At the r²SCAN with semicore states level, a Zn atom (bonded to 4 O at 1.94 to 2.08 Å) in non-crystalline InGaZnO4 formed by cooling at 270 kelvin per picosecond (quenched structure 2, no defects) (remark: such values missed their lab check; a learned potential made the glass) shows a ⁶⁷Zn quadrupole coupling constant (C_Q) of -18.7 MHz. According to rev-vdW-DF2, a single W adatom on bare α-Al2O3(0001) (unreacted with the surface) (remark: the same calculation in r2SCAN+rVV10 missed its lab check) has an atomic binding energy to the surface, referenced to the atom in vacuum (positive if bound) of 2.53 eV. At the transition-state theory on optB88-vdW//r²SCAN+rVV10 level, MoCl5 adsorbed on a full inhibitor layer of acetylacetone (enol) (bound by Hacac + OH* → C5H7O2* + H2O; 3.0 per nm²), less one molecule per cell, on m-ZrO2(-111) hydroxylated with 4.5 bridging OH nm⁻² (simulation cell cross-section 1.33 nm²) (remark: not checked against measurements; the reference layer relaxed to a lower form; with estimated vibrations) shows an Arrhenius E_des for intact molecular desorption at 400 °C of 0.78 eV, a log10 of the rate coefficient for molecular desorption in s⁻¹ at 250 °C of 9.0, a log10 of the rate coefficient for molecular desorption in s⁻¹ at 400 °C of 10.7 and a log10 of the rate coefficient for molecular desorption in s⁻¹ at 550 °C of 11.8. According to ωB97X-D3(BJ), the transition state of the gas-phase protolysis Rh(C2H4)2Cp + CH3OH → Rh(C2H4)2(CH3O) + CpH (reaction path with 2S+1 = 1) has a r(Rh–C) for the bond being broken of 2.40 angstrom, a MBO of the breaking Rh–C bond of 0.59, a r(H–O) for the bond being broken of 1.42 angstrom, a MBO of the breaking H–O bond of 0.22, a length of the developing rhodium–oxygen bond of 2.02 angstrom and a Mayer bond order between the bond-forming Rh and O atoms of 0.41. At the r²SCAN+rVV10//rev-vdW-DF2 level, the reaction HI* + Cl* → HCl* + I* on W(110) (remark: not checked against measurements) shows a reaction energy E_rxn, non-interacting separate adsorbates of -0.02 eV. According to DFT-HSE06, the polar Pca2₁ phase of HfO2 with 6.25 cat.% Pr and compensating vacancies on 1.56% of O sites (fully relaxed, single Hf30Pr2O63 SQS) (remark: not checked against measurements) has a one third of the trace of the optical dielectric tensor of 4.39. According to optB88-vdW//rev-vdW-DF2, SiH2(CH3)2* dissociation to SiH(CH3)2* + H* at the (111) surface of iridium (remark: the same calculation in rev-vdW-DF2 missed its lab check; it probably has a faster way to split; no saddle, as the path falls straight to the products; a reactant or product has no intact minimum) has an energy of the highest point on the proposed path relative to the gas-phase reactant of -0.43 eV. According to ωB97X-D3(BJ), gaseous IF3⁻ (doublet, anion of: iodine trifluoride) has a zero-point energy of 0.104 eV. At the DFT-r2SCAN level, an In atom (bonded to 6 O; 3.60 Å from the defect) at interstitial H (charge -1; as a hydroxyl; nearest metals In at 2.6 Å, In at 2.8 Å, In at 2.8 Å, In at 2.9 Å and Ga at 3.0 Å) in amorphous ternary oxide containing indium and gallium in a mole ratio of 3 to 1 (remark: not checked against measurements; a learned potential made the glass; the structure isn't a minimum in HSE06; it may ionize in a larger cell; metals trap two of the electrons, and in HSE06 such forms are almost never as stable as charge +1; includes a lasting rearrangement of the glass; without the cell's charged background, about 0.2 eV higher per unit of positive charge; with the core hole its sign may differ) shows an initial-state contribution to the In 1s binding energy shift from the average over In atoms in the defect-free film of -0.13 eV and an initial-state In 1s core-level binding energy shift relative to the same atom in the defect-free structure of -0.16 eV. At the r²SCAN+rVV10 level, monoclinic (P21/c) Hf0.5Zr0.5O2 with Gd on 18.8% of the cation sites and compensating vacancies on 4.69% of the O sites (stress-free, one quasi-random Hf13Zr13Gd6O61 cell) shows an average effective coordination number of Gd of 6.6, an average length of bonds to Gd of 2.311 angstrom, an average effective coordination number of Hf of 6.6, an average length of bonds to Hf of 2.127 angstrom, an average effective coordination number of Zr of 6.2 and an average length of bonds to Zr of 2.123 angstrom. At the RPBE//rev-vdW-DF2 level, hydrogen adatom on CO-precovered ruthenium (0001) (3.8 × 10¹⁴ CO per cm²) (cell cross-section 1.59 nm^2) (remark: the same calculation in rev-vdW-DF2 missed its lab check on clean surfaces) shows a H2(g)-referenced formation energy of -0.39 eV. At the r²SCAN-D4//ωB97X-D3(BJ) level, the gas-phase ion-pair formation e⁻ + InH3(SMe2) → InH2(SMe2)⁺ + H⁻ + e⁻ (remark: not checked against measurements) shows a thermochemical threshold E_th(0 K) of 7.98 eV. At the ωB97M-V/SMD//B3LYP-D4 level, wet-chemical Si-H bond oxidation by aqueous H2O2 in a Si(GeH3)(SiH3)2-H cluster representing SiGe (extra explicit H2O: 3, etchant: 1 mol/L, mechanism: one-step oxidation) (remark: this method missed its lab check) shows a Gibbs free energy of the reactant complex relative to the separated reactants at 25 °C of 30.6 kJ mol⁻¹ and a Gibbs free energy change from the separated reactants to the product complex at 25 °C of -377.8 kJ mol⁻¹. According to ωB97X-D3(BJ), gaseous SiCpH (name: (cyclopentadienyl)hydridosilicon) has a Hirshfeld partial charge on silicon of 0.16 e, a Hirshfeld partial charge on the cyclopentadienyl (Cp) ligand of -0.04 e and a Hirshfeld partial charge on the terminal hydrogen bound to the central silicon of -0.12 e. At the transition-state theory on rev-vdW-DF2//r²SCAN+rVV10 level, the reaction RuO4 → RuO3* + O* at a full inhibitor layer of CF3COOH (bound by CF3COOH → C2O2F3* + ½ H2; 6.1 per nm²), less one molecule per cell, on clean Cu(111) (1.48 nm² supercell, gas pressure 10 Pa) (remark: not checked against measurements; its electronic state is in doubt; the inhibitors move aside, over an unknown barrier; with estimated vibrations) shows an Arrhenius activation energy at 250 °C, relative to the adsorbed state of 1.02 eV, a log10 of the surface reaction rate constant relative to the adsorbed state, k in s⁻¹, T = 250 °C of 3.3, a log10(k_rev/s⁻¹) at 250 °C of 9.0 and a log10 of the gross forward rate per site in s⁻¹ at 250 °C, not corrected for the reverse reaction of 3.3. According to optB86b-vdW, 3-layer GaS in γ-type (AbbA BccB CaaC) stacking (sites labeled bottom to top, uppercase for anions and lowercase for cations) (remark: not checked against measurements) has a valence band edge E_v relative to the vacuum above the top surface of -5.984 eV and a conduction band minimum relative to the top vacuum level of -4.085 eV. According to r²SCAN+rVV10, NiAl(110) + 8.7 I/nm² (adsorbed on the bare surface) (0.92 nm^2 surface supercell) (remark: a rebuilt layer, which a real surface needn't reach) has a mean Bader charge before the modification, lifted surface Al bonded to 4 I of the added atoms of 1.51 e and an average Bader charge after modification on lifted surface Al bonded to 4 added I of 2.18 e. At the r²SCAN+rVV10//rev-vdW-DF2 level, splitting of Ti(HI)(NH)I2* into Ti(NH)I2* + HI* on the mixed nitrogen/titanium-terminated TiN(100) surface (remark: the same calculation in rev-vdW-DF2 missed its lab check; the top lies below the separated reactants or products) shows an energy barrier for the surface reaction from the adsorbed initial state of 0.05 eV. At the PBEsol on HSE06 geometries level, an Au-for-Si substitution (Au_Si) in low quartz (silicon(IV) oxide) (charge -2, spin 1/2, about C1 symmetry, nucleus: O with 1 Si at 1.57 Å and 1 Au at 1.97 Å, 1.97 Å from the atom with the most spin, the lower in isotropic coupling's size of 2 such) shows a ¹⁷O hyperfine coupling (A_xx + A_yy + A_zz)/3 of -6.16 MHz, a uniaxial hyperfine constant b of the oxygen-17 nucleus (A∥ = a + 2b) of -10.2 MHz, a ¹⁷O quadrupole coupling constant of -4.84 MHz and a net unpaired spin inside the atomic Voronoi polyhedron of 0.068 electrons. According to r²SCAN on r²SCAN+rVV10 geometries, N substituting for O at the 180° domain wall on (100) in ferroelectric orthorhombic (Pca2_1) HfO2 (unflipped tetragonal distortion, zero polar-layer shift across the wall, q = -1, defect at x = 0.25, y = 0.25, z = 0.25 of the nonpolar parent cell, 4-fold O site, areal density 1/(51 Å²) on the wall, wall migration with oxygen remaining in the same tetrahedral hole) (remark: not checked against measurements; depends on the cell's width) has a domain-wall propagation barrier in the absence of the defect, at equal wall area of 0.321 eV. At the rev-vdW-DF2 level, CH3CCHCCH3* on Al/Ir-terminated IrAl(110) (remark: this method missed its lab check) shows a ΔE_f [CH4(g)/H2(g) reference] of 3.83 eV. At the RPBE ΔSCF on r²SCAN+rVV10 geometries level, a C atom (bonded to 3 H and C) of intact adsorbed HexSH on clean Mo(110) (at a coverage of 0.89/nm²) (remark: its lab check passed, but had no case like this; at best metastable, as a reacted form is lower; the hole is probably overscreened in this small cell) shows a BE(C 1s) relative to the Fermi edge with single-line experimental calibration of 285.02 eV. At the scalar-relativistic MP2 level, the V–Lu pair (neutral atoms, isolated) (lowest-energy electronic solution found, vs. two non-interacting atoms) (remark: not checked against measurements; far from CCSD(T), as second order isn't enough) shows an interatomic potential at 1.2 Å of 41.70 eV, an interatomic potential at 1.3 Å of 24.46 eV, an interatomic potential at 1.4 Å of 13.53 eV, an interatomic potential at 1.5 Å of 6.954 eV and an interatomic potential at 1.6 Å of 3.150 eV. At the LAK on r²SCAN geometries level, an O atom (bonded to 3 In; to 3 In and 1 Zn without the defect; 2.98 Å from the defect) at an O vacancy holding one H (charge -1; as H on metal; the missing O was bonded to 2 In and 1 Zn; nearest metals In at 1.6 Å, In at 1.8 Å, Zn at 2.3 Å, In at 3.2 Å and In at 3.3 Å) in amorphous In-Zn oxide (In:Zn = 1:1) (remark: such values missed their lab check; a learned potential made the glass; the structure isn't a minimum in HSE06; it may ionize in a larger cell; metals trap two of the electrons, and in HSE06 such forms are almost never as stable as charge +1) shows a ¹⁷O NMR quadrupolar coupling parameter C_Q of 4.29 MHz.